Simulation summary

## KIBr2 (No. 166)
LDA results
calculated band gap: 1.6 eV

## V8Au (No. 139), (001)-plane biaxial strain: +1%
r2SCAN+SOC results
calculated band gap: 0.0 eV

## Ba2ScRuO6 (No. 166), at the lattice parameters of Ba2LaRuO6
PBEsol results
remark: doubtful: the gap is so narrow that the bands may be crossed or inverted
calculated band gap: 0.0 eV

## GeSi5C6 (No. 146)
DD-r2SCANH results
calculated band gap: 3.5 eV

## silicon(IV) selenide (SiSe2) (No. 122), (001)-plane biaxial strain: +2.4%
HSE03 results
calculated band gap: 3.3 eV
experiment: unstrained SiSe2 (phase not stated): band gap 2.4 eV

## AlB2P2Sb (No. 156), at the lattice parameters of GaB2P2Sb
r2SCAN+D4 results
calculated band gap: 0.6 eV

## AlB2-type CrB2 (P6/mmm), +0.75% biaxial strain in the (11-20) plane
r2SCAN+SOC results
calculated band gap: 0.0 eV
experiment: unstrained CrB2 (P6/mmm): band gap 0 eV (a metal, no gap)

## BaMgSe2 (Cmcm), on the lattice of BaMgS2
HSE03 results
calculated band gap: 2.4 eV

## Rb2CdGeSe4 (I-42m), on the lattice of K2CdGeSe4
PBEsol results
calculated band gap: 1.5 eV

## indium(II) sulfide (InS) (No. 58), (100)-plane biaxial strain: -2.4%
r2SCANh results
remark: doubtful: the result may owe much to the strain of another method's geometry
calculated band gap: 2.7 eV
experiment: unstrained InS (β, orthorhombic, Pnnm): band gap 2.07 eV (indirect)

## beta-cristobalite SiO2 (I-42d), +4.5% biaxial strain in the (110) plane
GW (G0W0 from PBE) results
calculated band gap: 8.5 eV
experiment: unstrained SiO2 (amorphous): band gap 9.3 eV (photoconductivity)

## NiGeF6 (R-3)
r2SCAN results
calculated band gap: 3.2 eV

## Cd3ZnSe4 (R3m), at 1 GPa
mBEEF results
calculated band gap: 1.3 eV

## NICl (No. 2)
r2SCAN+D3(BJ) results
calculated band gap: 1.6 eV

## CdZn2S2Te (No. 156)
HISS results
calculated band gap: 1.5 eV

## YFe2Ga2C (P4/mmm), -1.5% biaxial strain in the (001) plane
PBEsol results
calculated band gap: 0.0 eV

## Ba2CaB2Te2Se4 (No. 2)
PBEsol results
calculated band gap: 1.3 eV

## LaCo2Si (No. 166)
HISS results
calculated band gap: 0.0 eV

## SrCaPt3Zn (No. 160), 15 GPa
HSE06 results
calculated band gap: 0.0 eV

## copper aluminum selenide (CuAlSe2) (No. 115), at the lattice parameters of CuAlS2
N12-SX results
calculated band gap: 2.3 eV
experiment: unstrained CuAlSe2 (chalcopyrite, I-42d): band gap 2.7 eV (298 K)

## ZrInSe (No. 129)
HISS results
calculated band gap: 0.0 eV

## Sr2ScAuO6 (Fm-3m), on the lattice of Ba2ScAuO6
r2SCAN+D3(BJ) results
calculated band gap: 1.8 eV

## Ca2PtAuP2 (No. 187), +4.5% (001) biaxial strain, out-of-plane dimension fixed
HSE06 results
calculated band gap: 0.0 eV

## BaMgPH (No. 186)
DD-RSH-CAM results
calculated band gap: 2.3 eV

## TlSiP (No. 160), at the lattice parameters of AlSiP
optB88-vdW results
remark: doubtful: the gap is so narrow that the bands may be crossed or inverted
calculated band gap: 0.1 eV

## Cd8S6SeTe (R3m), +2% uniaxial strain along [0001]
HSE06 results
calculated band gap: 0.4 eV

## Pb3Si5 (No. 160)
HSE06 results
calculated band gap: 0.0 eV

## Ti2HfSn (No. 63), at the lattice parameters of Ti2TaSn
HSE06 results
calculated band gap: 0.0 eV

## Ag3PdNi (No. 10)
HSE06 results
calculated band gap: 0.0 eV

## HgBe3S2Se2 (No. 25), (001)-plane biaxial strain: +1.6%
GW (G0W0 from PBE) results
calculated band gap: 2.5 eV

## Sn3Ge8Si (No. 156), shear strain of +4.5% between the [11-20] and [0001] directions
r2SCAN results
calculated band gap: 0.0 eV

## TaSe2 (R-3m), +1.12% shear strain between [1-100] and [11-20]
SOGGA results
calculated band gap: 0.0 eV
experiment: unstrained TaSe2 (phase not stated): band gap 0 eV (a metal, no gap)